DFT results

compound, symmetry, method, ΔHf [eV per atom]
Br4 Cl1 Pu2, "R-3m, #166", r²SCAN+rVV10, -1.98
La4AgAu, P4/mcc, r²SCAN, -0.38
Au7 La3 Si4, "C2/m, #12", r²SCAN, -0.64
As2 Li2 Zr1, "P-3m1, #164", r²SCAN, -1.03
Hf1 N4 Np2 U1, "P2/m, #10", r²SCAN, -1.68
As1 In1 O6 Zn2, "C2/c, #15", r²SCAN, -1.57
Ag2 F6 Mg1 Pb1, "P21/c, #14", r²SCAN, -2.35
Pt4 Sb1 Sr1 Zn1, "R-3, #148", r²SCAN, -0.71
Ag3 As1 Br2 F6, "C2/m, #12", r²SCAN, -1.54
Ca2 Cu1 Pt3 Sb4, "P-4m2, #115", r²SCAN, -0.70
Au1 Sn1 Te2 Tl1, "P2/c, #13", r²SCAN+rVV10, -0.19
C15H9BrCrO3, "P-1, #2", r²SCAN+rVV10, -0.16